Task: estimate the r²SCAN result for an O atom (bonded to 2 Ga and 1 Zn; to 1 In, 2 Ga and 1 Zn without the defect; 2.52 Å from the defect) at an O vacancy (charge 0; the missing O was bonded to 3 Ga; nearest metals Ga at 1.7 Å, Ga at 1.9 Å, Ga at 2.4 Å, Ga at 2.8 Å and Zn at 3.3 Å) in InGaZnO4 (amorphous, quench rate = 3 K/ps) (remark: such values missed their lab check; a learned potential made the glass).
Answer: oxygen-17 quadrupolar coupling C_Q 4.26 MHz and asymmetry parameter η of the electric field gradient tensor 0.58

Task: estimate the transition-state theory on HSE06-D3(BJ)//r²SCAN+rVV10 result for the reaction SiH2Cl* → SiH* + HCl(g) (elimination from an adsorbed fragment; the group's Cl leaves with one of its own H atoms) at the two atoms of one dimer (Si-SiH2Cl and Si-H) on Si(001)-(2×1) with all other surface sites capped by H (2.36 nm² surface cell) (remark: not checked against measurements).
Answer: log10 of the rate coefficient in s⁻¹ for crossing the barrier from the path's starting point at 400 °C -7.4, log10 of the rate coefficient in s⁻¹ for crossing the barrier from the path's starting point at 600 °C -2.5, log10 of the rate coefficient in s⁻¹ for crossing the barrier from the path's starting point at 800 °C 0.5 and log10 of the rate coefficient in s⁻¹ for crossing the barrier from the path's starting point at 1000 °C 2.6

Task: estimate the transition-state theory on HSE06-D3(BJ)//r²SCAN+rVV10 result for the reaction Ge2H6(g) → GeH3* + GeH3* (dissociative adsorption) at the two atoms of one dimer (bare Si and bare Si) on otherwise H-covered Si(001)-2×1, with one C atom in the nearest like top site that isn't bonded to the site (2.36 nm² cell) (remark: r2SCAN+rVV10 missed its lab check on barriers; a lower path may exist).
Answer: log10 k (s⁻¹) for barrier crossing from the adsorbed state, 800 °C 10.3 and log10 k (s⁻¹) for barrier crossing from the adsorbed state, 1000 °C 10.7

Task: estimate the rev-vdW-DF2 result for inward diffusion of N at the Si-terminated MnP-type RhSi(011) surface (axes b < a < c, 1.3 N atoms/nm², from its most stable site up to 2.15 Å deep to that 2.15 to 4.3 Å deep) (remark: not checked against measurements; a whole plane shifted sideways, so it may depend on the slab's size).
Answer: overall activation energy (no ZPE) 1.35 eV, shift in activation energy due to zero-point vibrations -0.04 eV and rate prefactor ν at 300 °C 9.6e+12 s⁻¹